NaSiO in P-3m1 was studied in HSE06 hybrid DFT, where its computed least direct gap equals 0.14 eV. TlLiCs2F6 in P-3m1 was studied in r2SCAN meta-GGA, where its net moment equals 0.0 μB per atom. Cd2Ag4Sr in I4/mmm was studied in r2SCAN, Reuss's bound at 300 K, where its Reuss bulk modulus at 300 K by r2SCAN equals 59.7 GPa. AlCoTcSi in F-43m was studied in PBEsol with the coupling to phonons, where its Sommerfeld coefficient γ equals 5.20 mJ/(mol K²). InYS2 in R-3m was studied in HSE06 hybrid DFT, where its computed least direct gap equals 2.62 eV. Within r2SCAN+rVV10, BiTeO3F in P21 is found to have a net moment of 0.0 μB per atom. Pt4NiLa3 in P-6 was studied in r2SCAN meta-GGA, where its energy of formation equals -1.0 eV per atom. Within r2SCAN meta-GGA, Na2TiF6 in P321 is found to have a density of 2.80 g/cm³, an energy above competing phases of -52 meV/atom and a cohesive energy of 4.81 eV/atom. Experiment gives Na2TiF6 (hexagonal, P-3m1) a density of 2.78 g/cm³. Within r2SCAN meta-GGA, SrTiN2 in I-42d is found to have a density of 4.36 g/cm³, an energy above competing phases of 113 meV/atom and a cohesive energy of 5.51 eV/atom. Ag3Sr2Ge5 in P-4m2 was studied in r2SCAN meta-GGA, where its density equals 6.56 g/cm³, its energy above competing phases equals 55 meV/atom, its cohesive energy equals 3.47 eV/atom and its states at Fermi level equals 0.31 per eV per atom. Within a calculation of effective masses (r2SCAN on HSE06's structure, without spin-orbit coupling), Li4SrP2 in R-3m is found to have a mean hole mass in r2SCAN of 0.64 mₑ, a density-of-states mass of the electrons of 1.28 mₑ, an electron mass in the lightest direction of 0.34 mₑ, an electron mass in the heaviest direction of 0.56 mₑ, an electrons' distance to the next band at their edge of 1.31 eV and a density-of-states mass of the holes of 1.34 mₑ. Li2GeF6 in P321 was studied in HSE06 hybrid DFT, where its computed least direct gap equals 9.09 eV.